* TlAgFe2I8 (thallium silver iron iodide) (C2/m, #12): r2SCAN+U+rVV10 Tl 6s electron count per atom (filled states) 2.0, Tl 6s-band center vs. VBM (occupied states) -4.27 eV, Tl 6p electron count per atom (filled states) 0.9, Ag 4d electron count per atom (filled states) 9.9, Ag 4d-band center vs. VBM (occupied states) -2.96 eV, Fe 3d electron count per atom (filled states) 6.1
* ZnBeTe2 (zinc beryllium telluride) (Pmn2_1, #31): r2SCAN+rVV10 Zn 3d electron count per atom (filled states) 10, Zn 3d-band center vs. VBM (occupied states) -7.03 eV, Te 5s electron count per atom (filled states) 1.6, Te 5s-band center vs. VBM (occupied states) -11.33 eV, Te 5p electron count per atom (filled states) 4.6, Te 5p-band center vs. VBM (occupied states) -2.75 eV
* La3Ir2O (lanthanum iridium oxide) (C2/c, #15): r2SCAN La 5d electron count per atom (filled states) 1.9, occupied La 5d band center relative to the Fermi level -2.91 eV, La 4f electron count per atom (filled states) 0.2, occupied La 4f band center relative to the Fermi level -2.46 eV, Ir 5d electron count per atom (filled states) 8.1, occupied Ir 5d band center relative to the Fermi level -2.47 eV
* AlCoGa2Ir2Zr3 (Amm2, #38): r2SCAN Ga 4s electron count per atom (filled states) 1.2, occupied Ga 4s band center relative to the Fermi level -6.88 eV, Ga 4p electron count per atom (filled states) 2.4, occupied Ga 4p band center relative to the Fermi level -3.00 eV, Al 3p electron count per atom (filled states) 2.3, occupied Al 3p band center relative to the Fermi level -3.02 eV
* La3Pd4Sn6 (Pnma): r2SCAN La 5d electron count per atom (filled states) 2.1, occupied La 5d band center relative to the Fermi level -2.25 eV, La 4f electron count per atom (filled states) 0.2, occupied La 4f band center relative to the Fermi level -1.55 eV, Pd 4d electron count per atom (filled states) 9.3, occupied Pd 4d band center relative to the Fermi level -3.47 eV
* Nb-Ni-Cu-Zn compound NbNiCuZn (F-43m, #216): r2SCAN Nb 4d electron count per atom (filled states) 4.8, occupied Nb 4d band center relative to the Fermi level -2.57 eV, Ni 3d electron count per atom (filled states) 8.8, occupied Ni 3d band center relative to the Fermi level -2.08 eV, Cu 3d electron count per atom (filled states) 9.7, occupied Cu 3d band center relative to the Fermi level -3.47 eV
* La3InGe2 (lanthanum indium germanide) (Immm, #71): r2SCAN La 5d electron count per atom (filled states) 2.1, occupied La 5d band center relative to the Fermi level -1.84 eV, La 4f electron count per atom (filled states) 0.1, occupied La 4f band center relative to the Fermi level -1.19 eV, In 5s electron count per atom (filled states) 1.2, occupied In 5s band center relative to the Fermi level -5.20 eV
* BrGdO (P4/nmm, #129): r2SCAN+rVV10 Gd 5d electron count per atom (filled states) 1.2, Gd 5d-band center vs. VBM (occupied states) -2.42 eV, Gd 4f electron count per atom (filled states) 7.1, Gd 4f-band center vs. VBM (occupied states) -2.64 eV, O 2p electron count per atom (filled states) 4.8, O 2p-band center vs. VBM (occupied states) -1.97 eV
* C14H38N4NiO10 (P-1, #2): r2SCAN+rVV10 N 2p electron count per atom (filled states) 3.7, N 2p-band center vs. VBM (occupied states) -6.16 eV, H 1s electron count per atom (filled states) 0.6, H 1s-band center vs. VBM (occupied states) -7.08 eV, Ni 3d electron count per atom (filled states) 8.3, Ni 3d-band center vs. VBM (occupied states) -2.06 eV
* Ca2Zr2BiSb (P4mm): r2SCAN+rVV10 Sb 5s electron count per atom (filled states) 1.6, occupied Sb 5s band center relative to the Fermi level -9.75 eV, Sb 5p electron count per atom (filled states) 4.4, occupied Sb 5p band center relative to the Fermi level -2.97 eV
* Nb-Ga compound Nb2Ga (I4/mcm, #140): r2SCAN Nb 4d electron count per atom (filled states) 4.2, occupied Nb 4d band center relative to the Fermi level -1.96 eV, Ga 4s electron count per atom (filled states) 1.0, occupied Ga 4s band center relative to the Fermi level -7.23 eV, Ga 4p electron count per atom (filled states) 2.3, occupied Ga 4p band center relative to the Fermi level -2.96 eV
* Hf-Pt-Sn compound Hf3Pt12Sn (P4/mmm, #123): r2SCAN Sn 5p electron count per atom (filled states) 2.5, occupied Sn 5p band center relative to the Fermi level -5.41 eV
* Y4SnBi2 (I-42d): r2SCAN+rVV10 Y 4d electron count per atom (filled states) 2.1, occupied Y 4d band center relative to the Fermi level -2.14 eV, Sn 5s electron count per atom (filled states) 1.3, occupied Sn 5s band center relative to the Fermi level -7.64 eV, Sn 5p electron count per atom (filled states) 3.2, occupied Sn 5p band center relative to the Fermi level -2.10 eV
* C13H14N2O6 (P1, #1): r2SCAN+rVV10 C 2p electron count per atom (filled states) 2.6, C 2p-band center vs. VBM (occupied states) -5.54 eV, H 1s electron count per atom (filled states) 0.6, H 1s-band center vs. VBM (occupied states) -5.89 eV, O 2p electron count per atom (filled states) 4.5, O 2p-band center vs. VBM (occupied states) -4.38 eV
* Y-Ag-Pb compound YAgPb (P-62m, #189): r2SCAN Pb 6p electron count per atom (filled states) 3.3, occupied Pb 6p band center relative to the Fermi level -2.52 eV
* Mg-Zr-Rh-Al compound MgZrRhAl (F-43m, #216): r2SCAN Zr 4d electron count per atom (filled states) 3.4, Zr 4d-band center vs. VBM (occupied states) -1.82 eV, Rh 4d electron count per atom (filled states) 8.3, Rh 4d-band center vs. VBM (occupied states) -2.49 eV, Al 3p electron count per atom (filled states) 2.8, Al 3p-band center vs. VBM (occupied states) -2.41 eV